First-principles data

Crystal  Space group  Case  Theory  Remark  Result
Zn2PBr  I-42d  neutral P-on-Br antisite, 32-atom cell  TASK  doubtful: the moment doesn't fit the electron count, so bands are partly filled on this k-mesh  net spin magnetisation per cell 0.667 μ_B; highest spin moment of any atom 0.091 μ_B
K4HClBr2  P2/m  Se substituting for Cl, 1 in 4  r²SCAN  -  net spin magnetisation per cell 1 μ_B
HfCoAl2  P4/mmm  neutral Co interstitial, 32-atom cell  r²SCAN  doubtful  net spin magnetisation per cell 6.757 μ_B
AlN2Sc  R3m  carbon dopant on a nitrogen site (CN) (next to 4 Sc), 1 in 16  r²SCAN+D3(BJ)-ATM  -  net spin magnetisation per cell 1 μ_B; highest spin moment of any atom 0.541 μ_B